{"compound": "(0001) YAgAl2 surface", "space_group": "R-3m, rhombohedral", "method": "r2SCAN meta-GGA", "r²SCAN adsorption energy of H2O [eV]": -1.02, "r²SCAN adsorption energy of NH3 [eV]": -1.25, "E_ads(H2O) − E_ads(NH3) (r2SCAN) [eV]": 0.227}